Simulation summary

When Sc2Pt9Ge (space group P4/mmm) is calculated with DFT (r2SCAN), the mean interband ε2 from 800 to 2500 nm is 31.

When LaRhSi (space group P21/c) is calculated with DFT (r2SCAN), the permittivity at 633 nm (ε1) is 7.3 and the permittivity at 633 nm (ε2) is 21.

We ran DFT (r2SCAN) on Ti2Zn3In3 (space group Pmmm) and found that its mean interband ε2 from 800 to 2500 nm is 15.

When La3Au9Ga2 (space group Immm) is calculated with DFT (r2SCAN), the absorption of a small sphere in water (400 to 700 nm) is 23 μm²/μm³ and the absorption of a small sphere in water (700 to 1350 nm) is 4.2 μm²/μm³.